DFT results

Crystal  Symmetry  Method  Result
cubic NbW3  Fm-3m  r²SCAN+SOC  E_form -0.05 eV atom⁻¹
tetragonal MgHf4N5  I4/m  MACE-MPA-0 (machine-learned potential)  mean atomic volume 11.4 Å3/atom